{"formula": "As2DyGdO2Zn2", "sg": "P4mm", "xc": "DFT (r2SCAN)", "net magnetic moment excluding Dy 4f moments [μB per formula unit]": 0.00}
{"formula": "CeDyS3", "sg": "Pnma", "xc": "DFT (r2SCAN)", "net magnetic moment excluding Dy 4f moments [μB per formula unit]": 1, "net magnetisation with the 4f moments on Dy omitted [T]": 0.10}